{"formula": "bare GaAs(110) following oxygen adsorption, 0.7 × 10¹⁴ cm⁻² O added", "case": "reaction H2O(g) → O(surface) + H2(g), 1.35 nm^2 surface supercell", "xc": "r²SCAN+rVV10", "remark": "this method missed its lab check on metals; a rebuilt layer, which a real surface needn't reach", "mean ΔE_rxn from zero up to this coverage [eV]": 0.76}
{"formula": "Ru(0001) surface carrying 11.9 adsorbed iodine atoms per nm², with no termination before adsorption", "case": "reaction HI(g) → I(surface) + 1/2 H2(g), 0.76 nm^2 surface supercell", "xc": "rev-vdW-DF2//r²SCAN+rVV10", "remark": "r2SCAN+rVV10 missed its lab check; a rebuilt layer, which a real surface needn't reach", "mean ΔE_rxn from zero up to this coverage [eV]": -1.10}
{"formula": "diamond(111), with one H on each top C atom, after replacing 4.6 H per nm² by Cl", "case": "reaction H(surface) + 1/2 Cl2(g) → Cl(surface) + 1/2 H2(g), 0.88 nm² cell", "xc": "r²SCAN+rVV10", "remark": "this method missed its lab check on metals", "mean ΔE_rxn from zero up to this coverage [eV]": -0.32}
{"formula": "initially bare cubic TaN(100) after substitution of 7.8 N per nm², each by 3 F", "case": "reaction N(surface) + 3 HF(g) → 3 F(surface) + NH3(g), 0.77 nm^2 surface supercell", "xc": "rev-vdW-DF2//r²SCAN+rVV10", "remark": "not checked against measurements; a rebuilt layer, which a real surface needn't reach; r2SCAN+rVV10's magnetism here may be an artefact; the slab may be too thin; the starting surface has a lower form", "mean ΔE_rxn from zero up to this coverage [eV]": -3.50, "coverage-averaged reaction energy, 5.2 nm⁻² → this coverage [eV]": -3.82}